Simulation summary

Crystal & Space group & Method & Remark & Energy of mixing from HfZr2TiO8 and HfGe2TiO8 in the I-4 structure [meV/atom] \\
\hline
HfZrGeTiO$_8$ & I$\bar{4}$ & DFT-HSE06 & doubtful: it includes the strain energy of another functional's geometry & 41.88 \\